We ran DFT-r2SCAN on the (110) surface of InMoHf2 (P4/mmm) (9.7 Å film) and found that its surface energy per unit area is 1.98 J m⁻². We ran r²SCAN+SOC on the (10-10) surface of Hf2ScN3 (P-3m1) (5.5 Å film) (remark: doubtful: it includes the strain energy of another functional's geometry) and found that its surface energy per unit area is 3.06 J m⁻².